Computed values

formula & space group & system & method & result \\
\hline
Ruddlesden-Popper Ba2O4Ru & - & +1% strain applied along the [100] axis & PBEsol & density of states within about 0.2 eV of the Fermi level 0.567 states/eV per atom; energy relative to the unstrained cell 0.298 meV/atom; uniaxial stress, positive in tension 0.930 GPa \\
Au9In2Sn & P-3m1, #164 & - & WC & density of states within about 0.4 eV of the Fermi level 0.314 states/eV per atom \\